First-principles data

| Compound | Space group | Case | Method | Remark | Density of states within about 0.4 eV of the Fermi energy [states/eV per atom] |
|---|---|---|---|---|---|
| monoclinic Pt4Zn3Al | C2/m | In at the Zn position (next to 4 Al and 8 Pt), 1 out of 12 | HSE06 | doubtful | 0.139 |
| tetragonal Rh2NiZn3 | P4/mmm | - | mTASK | - | 0.489 |